[self-consistent phonons (a learned potential corrected by r2SCAN, on DFT's structure as the potential relaxed it when warm)] Mo8BeCa7Sr4Ba12O48 (Cm, monoclinic), temperature: 300: SCPH lowest static phonon frequency of the superlattice at 300 K with an interatomic potential corrected to the r2SCAN level = -36 cm⁻¹, static frequency of the softest cell-doubling mode at 300 K (SCPH, r2SCAN-corrected potential) = -28 cm⁻¹, static SCPH frequency of the lowest zone-center optical mode at 300 K using an r2SCAN-corrected MLIP = -36 cm⁻¹, lowest optical ω_static(Γ), if polar (SCPH, 300 K, r2SCAN-corrected MLP) = -36 cm⁻¹, SCPH anharmonicity parameter σ at T = 300 K with quantum nuclear motion, using an interatomic potential corrected to the r2SCAN level = 0.27, SCPH volume V at T = 300 K with an interatomic potential corrected to the r2SCAN level = 14.63 Å^3/atom